Calculated properties

Compound & Case & Theory & Result \\
\hline
gas-phase reaction In(thd)3 → In(thd)2 + thd & thd: 2,2,6,6-tetramethyl-3,5-heptanedionato & PBE0-D3(BJ) & In-O bond length to the leaving ligand in the reactant 2.143 Å; sum of Wiberg-Mayer bond orders to the leaving ligand 0.78; Bader fragment charge of the leaving ligand before dissociation -0.71 e; electronic bond dissociation energy without fragment relaxation 462 kJ/mol \\
gas-phase reaction InF3(thf) → InF3 + THF & thf: tetrahydrofuran & PBE0-D3(BJ) & In-O bond length to the leaving ligand in the reactant 2.200 Å; sum of Wiberg-Mayer bond orders to the leaving ligand 0.34; compliance-based force constant of the bond that breaks 109 N/m; Bader fragment charge of the leaving ligand before dissociation 0.11 e; electronic bond dissociation energy without fragment relaxation 145 kJ/mol \\
gas-phase reaction InH3(OMe2) → InH3 + Me2O & - & PBE0-D3(BJ) & In-O bond length to the leaving ligand in the reactant 2.385 Å; sum of Wiberg-Mayer bond orders to the leaving ligand 0.25; compliance-based force constant of the bond that breaks 51 N/m; Bader fragment charge of the leaving ligand before dissociation 0.04 e; electronic bond dissociation energy without fragment relaxation 65 kJ/mol \\
the gas-phase reaction InCl2(OCH2CF3) → InCl2 + OCH2CF3 & - & PBE0-D3(BJ) & In-O bond length to the leaving ligand in the reactant 1.993 Å; sum of Wiberg-Mayer bond orders to the leaving ligand 0.68; compliance-based force constant of the bond that breaks 267 N/m; Bader fragment charge of the leaving ligand before dissociation -0.63 e; electronic bond dissociation energy without fragment relaxation 306 kJ/mol \\
gas-phase reaction InMe2(OtBu) → InMe2 + OtBu & - & PBE0-D3(BJ) & In-O bond length to the leaving ligand in the reactant 2.007 Å; sum of Wiberg-Mayer bond orders to the leaving ligand 0.76; compliance-based force constant of the bond that breaks 259 N/m; Bader fragment charge of the leaving ligand before dissociation -0.68 e; electronic bond dissociation energy without fragment relaxation 345 kJ/mol \\